Within HSE06+D3, SiSeS (space group #6) is found to have a density of 2.732 g cm⁻³, an average distance from each atom to its closest neighbor of 2.177 Å, an a-axis length of 5.712 Å, a b lattice parameter of 5.688 Å, a c of 10.41 Å and a conventional unit cell angle β of 90.14 °. As measured, SiSeS (phase not stated) has a density of 2.63 g/cm³ (orthorhombic, shock-synthesised). Tl2VI5Br (space group #107) (cell parameters taken from Cs2VI5Br) was studied in DFT (LDA) (remark: doubtful: the gap is so narrow that the bands may be crossed or inverted), where its calculated band gap equals 0.03 eV. Ba2PtIrSb2 (space group #187) was studied in DFT-PBEsol, where its ΔE_f equals -0.70 eV/atom. Al (space group P6/mmm) was studied in hybrid DFT (HSE06), where its average DOS within approximately ±0.2 eV of the Fermi level equals 0.439 states/eV per atom. Within DFT (r2SCAN), La6TiNbBi10 (space group #162) (ε_biax = +0.5% in the (0001) plane) is found to have an average DOS within approximately ±0.4 eV of the Fermi level of 0.517 states/eV per atom. Within N12, Cd3S2Se (space group R3m) is found to have an average volume per atom of 26.0 Å³ per atom. CaLaSe2 (space group P4/mmm) was studied in DFT-PBEsol, where its ΔE_f equals -1.99 eV/atom. C20H8N2S4 (space group #4) (under 6 GPa) was studied in DFT (LDA), where its average electron effective mass equals 5.29 m0.